First-principles data

Compound	Symmetry	System	Method	Remark	Result
ZnHg2Cd2Se5	No. 160	-	GGA-PBEsol	without LO-TO splitting	highest optical phonon frequency at Γ 216 1/cm
Ga5PAs3Sb	No. 44	-	vdW-DF	-	hole effective mass m_h* harmonically averaged over directions 0.082 m₀
YSeO3F	No. 11	-0.75% uniaxial strain along [100]	SCAN0	-	computed minimum direct band gap 6.531 eV
Ta2VMo2	R-3m	-	BLYP	-	DOS within ~0.2 eV of E_F 0.858 states/eV per atom
SnGeTe4	P-42c	-	PET-MAD-S 1.6 (machine-learned potential)	-	K_0 19 GPa
Pd2CaSiAs	No. 42	-	HSE06 hybrid DFT	-	volume per atom 17.9 Å^3/atom
In4SSeTe4	No. 6	on the lattice of Sb4SSeTe4	rVV10	without LO-TO splitting	highest optical phonon frequency at Γ 223 1/cm
Mg2CsCl5	No. 5	-	HSE06 hybrid DFT	-	computed VBM–CBM gap 6.20 eV
ZnCaGeS4	No. 82	-	DD-RSH-CAM	-	computed VBM–CBM gap 3.71 eV
GaCu3Ba2	No. 25	-	r2SCAN+SOC	-	E_f -0.09 eV/atom
Ga2Ni4ZrY	No. 187	-	HSE06 hybrid DFT	-	volume per atom 15.3 Å^3/atom
NiCo5	No. 123	-	r2SCAN meta-GGA	-	aggregate shear-wave velocity V_S 3.411 km/s; θ_D from the mean sound velocity 512.7 K
TaPt6Si4	P-6m2	-	HSE06 hybrid DFT	-	computed VBM–CBM gap 0.00 eV
η-AuSn4	Ccce	-1.6% biaxial strain in the (010) plane	GGA-PBEsol	-	lowest Γ-point phonon frequency excluding acoustic modes (imaginary reported as negative) 34.23 1/cm
Mo3S3Se2Te	No. 8	+1.5% biaxial strain in the (001) plane	HSE06+D3(BJ)	-	volume per atom 18.9 Å^3/atom
YNbO4	P2/c	+2.4% uniaxial strain along [100], other dimensions held	HSE06+BSE	-	binding energy E_b of the lowest-energy direct exciton 1.118 eV; energy of the first bright exciton 4.819 eV; index of refraction at 589 nm (excitons included) 2.232
AlPd2Y	No. 194	-	HSE12	without LO-TO splitting	highest optical phonon frequency at Γ 281 1/cm
PdRu	No. 166	-	r2SCAN meta-GGA	doubtful: two programs disagree under PBEsol	volumetric mass density 12.19 g/cm3
RhIr	No. 166	-	r2SCAN meta-GGA	-	DOS within ~0.2 eV of E_F 1.115 states/eV per atom; average band velocity magnitude at E_F 6.257 10⁵ m/s; Voigt–Reuss–Hill shear modulus 201.5 GPa; VRH-averaged elastic modulus E 502.7 GPa; C11 632.3 GPa; C12 205.7 GPa
Ga5AlN6	No. 146	-	r2SCAN meta-GGA	-	volume per atom 11.3 Å^3/atom
Sr2NH	No. 164	-	GGA-PBEsol	without LO-TO splitting	highest optical phonon frequency at Γ 712 1/cm
MoRhP	P-62m	-	MACE-MPA-0 (machine-learned potential)	-	lowest Γ-point phonon frequency excluding acoustic modes (imaginary reported as negative) 88.97 1/cm
BiPdBaO6	No. 149	-	DFT-LDA	without LO-TO splitting	highest optical phonon frequency at Γ 619 1/cm
GaSrNaF6	No. 149	-	RPA@r2SCAN	-	E_f -3.35 eV/atom